Simulation summary

isolated Mo adatom on a pseudomorphic Pd monolayer on Cu(100); RPBE (remark: not checked against measurements; a lower route may have been missed; the adatom is metastable, as it's lower once it enters or rearranges the surface; the adatom is partly embedded, or the surface buckles under it; probably depends on the cell's size; functionals disagree on its spin; the added element's arrangement is assumed); hopping diffusion barrier in the easiest direction: 0.549 eV; barrier for exchange with a surface atom: 0.524 eV